## SrMg2F6 in P-31m
EOM-CCSD results
average optical absorption energy of the F center from EOM-CCSD: 4.67 eV
lowest F-center absorption energy (EOM-CCSD): 4.25 eV
EOM-CCSD splitting of the F-centre absorption band: 0.85 eV

## griceite (lithium fluoride)
EOM-CCSD results
average optical absorption energy of the F center from EOM-CCSD: 5.74 eV
lowest F-center absorption energy (EOM-CCSD): 5.74 eV
EOM-CCSD splitting of the F-centre absorption band: 0.00 eV

## Li3OF in Pm-3m
EOM-CCSD results
average optical absorption energy of the F center from EOM-CCSD: 5.70 eV
lowest F-center absorption energy (EOM-CCSD): 5.70 eV
EOM-CCSD splitting of the F-centre absorption band: 0.00 eV